| formula | case | method | remark | result |
|---|---|---|---|---|
| wurtzite-structure ZnO(0001) fluorinated with 5.6 bridging F/nm² | etch step *ZnF + *O + HF(g) + H2O(g) → *ZnF-F + *O-H + H2O(g), where F is shared with Zn and Zn (HF splitting its H-F bond over ZnF and O, with H2O as the proton's relay), site with four O–Zn bonds (1.94, 2.01, 2.04, 2.05 Å) on one O in the starting structure, 1.08 nm² per cell | HSE06-D3(BJ)//r2SCAN+rVV10 | not checked against measurements; a barrierless path may exist; a higher saddle may lie on the way; the barrier may be largely the molecule's release from another site; the polar slab has an unscreened field; the saddle covers only a later part of the step | reaction barrier measured from the adsorbed initial state 1.08 eV; TS energy relative to isolated reactants -0.97 eV; overall barrier height (greatest energy of any state above any preceding one, desorption steps included) 1.24 eV |
| H-covered 4H-SiC(0001) with one adatom bound to each topmost Si | etch step (*C)3Si• + CH3Cl(g) → (*C)3SiCl + CH3(g) (the dangling bond taking Cl from CH3Cl), 0.98 nm² surface cell | RPBE//r2SCAN+rVV10 | r2SCAN+rVV10 missed its lab check on barriers; on the hexagonally stacked one of this polytype's two terraces; semilocal DFT tends to lower or remove radicals' barriers | reaction barrier measured from the adsorbed initial state 0.23 eV; TS energy relative to isolated reactants 0.31 eV; activation barrier in the backward direction from an intermediate 0.94 eV; overall barrier height (greatest energy of any state above any preceding one, desorption steps included) 0.31 eV |
| α-cristobalite SiO2 cut along the (101) plane and hydroxylated to 4.9 Q³ Si–OH groups per nm² | etch step (*O)SiF3 + H2O(g) + H2O(g) → *OH + H2O(g) + SiF3(OH)(g) (H2O breaking the last Si-O back bond, with a second H2O as the proton's relay; once the site has reacted with 2 HF), 1.63 nm² surface cell | HSE06-D3(BJ)//r2SCAN+rVV10 with a ωB97M-V cluster correction | r2SCAN+rVV10 missed its lab check on barriers; a higher saddle may lie on the way; the saddle covers only a later part of the step | reaction barrier measured from the adsorbed initial state 1.23 eV; TS energy relative to isolated reactants -0.20 eV; overall barrier height (greatest energy of any state above any preceding one, desorption steps included) 1.65 eV |
| β-Si3N4(0001) with a mixed termination of 6.0 OH nm⁻² and 6.0 NH nm⁻² | etch step (*N)Si(OH)3 + H2O(g) + H2O(g) → *NH + H2O(g) + Si(OH)4(g) (H2O breaking the last Si-N back bond, with a second H2O as the proton's relay; once the site has reacted with 2 H2O), 1.50 nm² surface cell | RPBE//r2SCAN+rVV10 | r2SCAN+rVV10 missed its lab check on barriers; a higher saddle may lie on the way; the reference surface relaxed to a lower form; the surface is metastable, as it has a lower form | reaction barrier measured from the adsorbed initial state 2.29 eV; TS energy relative to isolated reactants 1.75 eV; reverse barrier from the adsorbed products 2.65 eV |
| Si(100)-(2×1):H, one H per surface dimer atom | reaction Si-H* + Mn(EtCp)2 → Si-Mn(EtCp)* + EtCpH (ligand exchange on a hydrogen-ended surface), 1.18 nm² surface cell | HSE06-D3(BJ)//r2SCAN+rVV10 | not checked against measurements; a higher saddle may lie on the way; a spin crossing wasn't calculated; its electronic state is in doubt; the path was followed in a higher electronic state; the saddle covers only a later part of the step | activation energy with respect to the adsorbed reactant 1.49 eV; overall kinetic barrier for reaction and desorption (largest cumulative climb between any state and a later one) 1.49 eV |
| RuAl(110) with 1.0 Br per nm² on its terrace | etch step *Ru + *Br → RuBr(g) (the Ru is an adatom, and takes Br from the terrace), 1.00 nm² cell | r2SCAN+rVV10 | not checked against measurements; r2SCAN+rVV10's magnetism here may be an artefact | E_act 0.18 eV |
| Si0.5Ge0.5(100)-(2×1):F (one F per dimer atom) | etch step (*Ge)(*GeF)(*Si)SiF + H(g) → (*GeF)(*Si)SiHF + *Ge• (H• breaking the Si-Ge back bond, from the Si side), at a site with one Si that starts bonded to F at 1.59, Si at 2.35, Ge at 2.39 and Ge at 2.47 Å, whose 2.39 Å bond breaks, 1.22 nm² cell | r2SCAN+rVV10 | this method missed its lab check on barriers; for an etchant aimed at that atom, though a free one may go elsewhere; no saddle was found; one random arrangement of the alloy; semilocal DFT tends to lower or remove radicals' barriers | activation barrier with respect to the path's initial configuration 0.00 eV |
| 6-fold site of α-AlF3(01-12) | ligand transfer F* + AlCl(CH3)2 → CH3* + AlFCl(CH3), which hands CH3 to a top Al atom (originally bonded to 6 F; already with 2 CH3 in place of as many F), 1.92 nm² surface cell | rev-vdW-DF2//r2SCAN+rVV10 | r2SCAN+rVV10 missed its lab check on barriers; a higher saddle may lie on the way; a lower path may exist; other bonds change too; the barrier may be largely the molecule's release from another site | reaction barrier with respect to the adsorbed reactant 1.09 eV; transition state energy with respect to the separated reactants -0.72 eV; energy barrier of the back reaction from an intermediate 0.69 eV; overall barrier height with desorption, max(Ej − Ei) for state j after state i 2.39 eV |
| GaP(110) slab, otherwise clean | reaction CH3* → CH2* + H* (decomposition of an adsorbed fragment; the group's H moves to a surface P atom that is three or more bonds from its site, and its C atom bonds to a surface Ga atom that is two bonds from its site) at two bonded surface atoms (Ga-CH3 and P-H), 1.25 nm² supercell | r2SCAN+rVV10 | this method missed its lab check on barriers | barrier height ΔE‡ 3.03 eV; reverse barrier 0.84 eV |
| H/Ge(111) at a coverage of one H on every top-layer Ge atom | etch step (*Ge)Ge(OH)3 + H2O(g) → *GeH + Ge(OH)4(g) (H2O breaking the last Ge-Ge back bond; once the site has reacted with 2 H2O), 1.25 nm² surface cell | r2SCAN+rVV10 | this method missed its lab check on barriers | reaction barrier measured from the adsorbed initial state 1.61 eV; TS energy relative to isolated reactants 1.11 eV |
| hydroxylated monoclinic HfO2(-111), with 2.3 terminal OH and 2.3 bridging OH per nm² | reaction O-Ta(NtBu)(NEt2)2* + H2O → O-Ta(NtBu)(NEt2)(OH)* + HNEt2 (co-reactant's ligand exchange; following O-H* + Ta(NtBu)(NEt2)3 → O-Ta(NtBu)(NEt2)2* + HNEt2; the grafted Ta is bonded to two O of the surface), 1.31 nm² cell | r2SCAN+rVV10 | this method missed its lab check on barriers; a higher saddle may lie on the way; the barrier may be largely the molecule's release from another site | activation energy with respect to the adsorbed reactant 1.08 eV; ETS relative to separated reactants -0.19 eV; reverse barrier height with respect to an intermediate 1.03 eV |
| clean rutile SnO2(110) surface | etch step CH2F2(g) → CH2F (on 1 O and 1 Sn) + F (on 1 Sn) (CH2F2 breaking its C-F bond), 1.29 nm² surface cell | rev-vdW-DF2//r2SCAN+rVV10 | not checked against measurements; sensitive to the slab's thickness | reaction barrier measured from the adsorbed initial state 1.04 eV; TS energy relative to isolated reactants 0.32 eV; reverse barrier 2.36 eV |